- Ca2Rh2Ag in C2/m: MACE-MPA-0 (machine-learned potential) mean atomic volume 22 Å³/atom
- AgGeSiAs3 in P1: HSE06 mean atomic volume 23 Å³/atom